Calculated properties

Calculations on In$_{2}$LiCsBr$_{8}$ [R32] with r2SCAN+rVV10 yield a hole mass (in the ab plane) of 2.2 m_e and a hole mass (along c) of 4.9 m_e.
Calculations on Sn$_{2}$InPd$_{3}$ [Cmcm] with r2SCAN yield a volume of 20.1 Å³ per atom.
With r2SCAN, we obtain for InZn$_{4}$Pt$_{3}$Ca$_{2}$ [P-4m2] a nearest neighbours (Pt–Zn) of 2.48 Å, a nearest neighbours (Zn–In) of 2.68 Å and a nearest neighbours (Ca–Pt) of 3.09 Å.
With r2SCAN+rVV10, we obtain for Mg$_{2}$SeBr$_{2}$ [R-3m] a formation energy of -1.61 eV per atom.
With r2SCAN+U, we obtain for Mn$_{4}$NiO$_{8}$ [C2/m] a log moment slope with log volume of 0.10 and a hydrostatic bulk modulus of 72.0 GPa.
Calculations on Al$_{3}$RhNiCoZr$_{3}$ [P-6] with r2SCAN yield a log moment slope with log volume of 4.29 and a hydrostatic bulk modulus of 148 GPa.
With r2SCAN, we obtain for Sc3Se [Cmcm] a bulk modulus of 73 GPa.
With r2SCAN+rVV10, we obtain for Ac$_{6}$LiSi$_{2}$S$_{14}$ [P3] a mean Bader basin volume (Li) of 3.8 Å³, a mean Bader basin volume (Ac) of 23.9 Å³, a mean Bader basin volume (Si) of 5.5 Å³ and a mean Bader basin volume (S) of 29.8 Å³.
Calculations on CrTiP [P-62m] with r2SCAN yield an electrons per atom (filled shells, Ti 3d) of 3.0, a band centre from the Fermi level (filled shells, Ti 3d) of -2.41 eV, an electrons per atom (filled shells, Cr 3d) of 5.4, a band centre from the Fermi level (filled shells, Cr 3d) of -1.85 eV, an electrons per atom (filled shells, P 3p) of 3.7 and a band centre from the Fermi level (filled shells, P 3p) of -4.87 eV.
With r2SCAN, we obtain for CrLaAs$_{2}$ [R-3m] a band centre from the Fermi level (filled shells, As 4s) of -10.84 eV, an electrons per atom (filled shells, As 4p) of 3.7 and a band centre from the Fermi level (filled shells, As 4p) of -2.92 eV.
Calculations on Ca2Mn2P2N [C2/m] with r2SCAN yield a quadrupole coupling size (N) of 0.626 MHz and a highest NQR line (N) of 0.540 MHz.
With r2SCAN, we obtain for ZnCaSrGe [F-43m] an interband ε2 (0.5 eV) of 149, an interband ε2 (0.75 eV) of 53, an interband ε2 (1 eV) of 29, an interband ε2 (1.25 eV) of 42, an interband ε2 (1.5 eV) of 25 and an interband ε2 (2 eV) of 17.